{"compound": "clean Mo(110) vs. AlN(0001) with 75% of the top-layer Al atoms capped by NH2 and the other 25% by NH3", "system": "initial uptake of MoCl5 after the inhibitor butanal (100 Pa; a layer with a one-molecule gap in each cell wherever it stays), precursor pressure of 10 Pa", "method": "transition-state theory on r2SCAN+rVV10 (no better than guessing on published processes)", "remark": "this method missed its lab check on sticking probabilities; first steps on ideal surfaces, not a film's selectivity; this approach missed its lab check on selectivity; uptake on AlN is rough; uptake on Mo(110) is rough", "log10 of the uptake rate on Mo(110) over that on AlN (250 °C)": 3.2, "log10 of the uptake rate on Mo(110) over that on AlN (400 °C)": 3.6}